hybrid DFT (HSE06) run on monoclinic ZrO2, Cd substituting for Zr (CdZr), charge -1, spin 1/2, about C1 symmetry, nucleus: Zr with 7 O at 1.99 to 2.32 Å, 4.71 Å from the atom with the most spin (remark: this charge is never the stable one; the isotropic part is numerically unsure by about 3 MHz; the isotropic part lacks core polarization) finished: isotropic ⁹¹Zr HFCC = -8.05 MHz